Calculated properties

At the optB88-vdW level, BiZn4CsAs2 (space group P4/mmm) (P = 1.5 GPa) shows a near-Fermi-level density of states (DOS, window half-width ≈ 0.2 eV) of 0.147 states/eV per atom.

At the SCAN0 level, CrCu2S4 (space group P-42m) shows a computed lowest direct band-gap energy E_dir of 2.171 eV.

According to PBEsol, Hf2TaW2N5 (space group P3m1) has a near-Fermi-level density of states (DOS, window half-width ≈ 0.2 eV) of 0.291 states/eV per atom, a modulus of rigidity (Hill average) of 195.7 GPa, a Young's modulus E in the Hill approximation of 489.3 GPa, a single-crystal elastic constant C11 of 592.4 GPa, a single-crystal elastic constant C12 of 192.8 GPa and a single-crystal elastic constant C13 of 163.9 GPa.

According to BEEF-vdW, AlNi2Ta (space group Fm-3m) has a formation enthalpy of -0.46 eV per atom.

At the PBEsol level, Pb2SiGe2C (space group P3m1) shows a single-crystal elastic constant C33 of 113.0 GPa, a single-crystal elastic constant C44 of 23.49 GPa, a highest Gamma-point phonon wavenumber of the calculated cell of 571.4 cm^-1, a Poisson's ratio (Voigt–Reuss–Hill average) of 0.302, a polycrystalline P-wave velocity of 3.724 km/s and a polycrystalline shear wave velocity of 1.984 km/s.

According to LDA, K2CaZrS4 (space group P2/m) has a lowest optical-branch frequency at the BZ center (negative for an imaginary mode) of 85.89 cm^-1.

At the HSE06 level, Pb2Sn3S2Se3 (space group Imm2) shows a volume of 27.4 Å^3/atom.

According to PET-OMat-S (machine-learned potential), In4Al2As3Sb3 (space group P3m1) has a lowest optical-branch frequency at the BZ center (negative for an imaginary mode) of 24.08 cm^-1, an average lattice thermal conductivity at 300 K of 5.872 W m-1 K-1, an in-plane (⊥ c) lattice thermal conductivity at 300 K of 6.753 W m-1 K-1, a κL along the c axis at 300 K of 4.111 W m-1 K-1 and an orientation-averaged phonon thermal conductivity at 300 K for isotopically pure material of 5.884 W m-1 K-1.

At the r2SCAN level, Ag4Cl3Br (space group I-42m) (uniaxial strain ∥ [001]: +1.5%, transverse dimensions constant) shows a lowest optical-branch frequency at the BZ center (negative for an imaginary mode) of 14.58 cm^-1, a direction-averaged optical dielectric constant of 3.602 and a static refractive index n(0) averaged over directions of 1.898.

According to r2SCAN, NiCo3Mo2 (space group P-6m2) has a near-Fermi-level density of states (DOS, window half-width ≈ 0.2 eV) of 0.921 states/eV per atom, a degree of spin polarisation around EF of -34.41 % and a maximum atom-resolved spin moment of 1.653 μ_B.

At the PBEsol on HSE06 bands+SOC level, ScGaAlN3 (space group Imm2) (-3% biaxial strain in the (001) plane) shows an electron mobility (directional average, 300 K) of 219.3 cm²/(V s), a directionally averaged electron mobility in the plane of the applied strain at T = 300 K of 152.1 cm²/(V s), an electron mobility μe normal to the strain plane at 300 K of 353.7 cm²/(V s), a hole mobility at 300 K averaged over x, y and z of 99.24 cm²/(V s), an average hole mobility in the strained plane at 300 K of 109.8 cm²/(V s) and a hole mobility μh normal to the plane of strain at 300 K of 78.08 cm²/(V s).

According to MS-PBEl, Al2Se5 (space group I4/m) has a formation enthalpy of -0.58 eV per atom.

At the r2SCAN level, Al3PSb2 (space group Imm2) (+3% biaxial strain in the (001) plane) shows a volume of 26.9 Å^3/atom.

At the mBJ level, BiHgLiF6 (space group P3) (uniaxial [0001] strain of -0.5%) shows a computed lowest direct band-gap energy E_dir of 5.662 eV.

According to GFN1-xTB (tight binding), Al8NP7 (space group P-4m2) has a single-crystal elastic constant C44 of 49.15 GPa, a Poisson's ratio (Voigt–Reuss–Hill average) of 0.277, an empirically estimated Vickers hardness of 5.632 GPa, a polycrystalline P-wave velocity of 7.267 km/s, a polycrystalline shear wave velocity of 4.039 km/s and a Debye temperature (elastic) of 491.1 K.

At the PBEsol level, xenotime-type gadolinium arsenate ([110]–[001] shear strain: +1.12%) shows a maximum atom-resolved spin moment of 6.881 μ_B, an E_strain of 0.289 meV atom⁻¹ and a stress in shear of 0.614 GPa.